Simulation summary

CuCrS2 (space group R3m), (11-20) surface, 3.5 Å film | PBE | work function 4.74 eV
L10 PdAu (space group P4/mmm) | PBEsol | energy of mixing from Au and Pd in the Fm-3m structure -51.31 meV/atom